[LDA] alpha-ZrSi (Pnma): bulk modulus = 159 GPa
[PBE+U] Ba3Gd2WO9 (Immm): average volume per atom = 16.5 Å³ per atom
[PBEsol] ScAl2BN4 (Pm): me* = 0.55 mₑ
[PBE+D3(BJ)] monoclinic Nb1 S3 Te1 W1 (No. 6), (001) plane strained biaxially by +0.5%: first-shell Nb bond distance (max.) = 2.493 Å, out-of-plane strain normal to (001) = -0.152 %
[PET-OMat-S (machine-learned potential)] orthorhombic Rh1 Ru5 (No. 25), (001) plane strained biaxially by +1%: strain energy Es = 5.126 meV/atom, mean biaxial stress (tension positive) = 5.829 GPa
[PBE] orthorhombic Hf1 Pt1 Si2 (No. 26), under biaxial strain of -3.6% in the (010) plane, other dimensions fixed: density of electronic states g(E) within roughly 0.2 eV on either side of the Fermi level = 0.450 states/eV per atom, strain energy Es = 42.27 meV/atom, mean biaxial stress (tension positive) = -12.37 GPa
[PBE] hexagonal Co1 Ge1 Mo1 (No. 189): average volume per atom = 13.6 Å³ per atom
[WC] Sc2BiAlO6 (R3), +1% uniaxial strain along [0001]: average volume per atom = 12.0 Å³ per atom
[GW (G0W0@PBE)] rhombohedral ZnSiN2 (zinc silicon nitride) (No. 160), (0001) plane strained biaxially by +1%: computed Eg^dir = 1.654 eV
[PBEsol] tetragonal Pb1 Si1 (No. 119): density of electronic states g(E) within roughly 0.2 eV on either side of the Fermi level = 0.464 states/eV per atom, mean magnitude of the group velocity on the Fermi surface = 11.96 10⁵ m/s
[PBE] wurtzite indium monoantimonide, under biaxial strain of +2% in the (10-10) plane, other dimensions fixed: lowest zone-centre optic mode frequency (negative when imaginary) = 31.95 cm^-1
[PBE] trigonal Cd3 S1 Se1 Te1 (No. 156): bulk modulus = 43 GPa
[TPSS] cubic CsGeI3 (Pm-3m): computed Eg = 0.73 eV; vs expt.: CsGeI3 (phase not stated): band gap 1.6 eV (298 K, direct, p-type, approximate)
[PBEsol] orthorhombic Ag1 Si4 (No. 69): average volume per atom = 17.3 Å³ per atom
[MACE-MPA-0+D3(BJ) (machine-learned potential)] SiSn (Imm2), +2.4% biaxial strain in the (001) plane: strain energy Es = 6.133 meV/atom, mean biaxial stress (tension positive) = 1.494 GPa
[PET-MAD-S 1.6 (machine-learned potential)] hexagonal Al1 Cu1 (No. 187), +2% uniaxial deformation along [1-100], cell otherwise fixed: lowest zone-centre optic mode frequency (negative when imaginary) = 180.0 cm^-1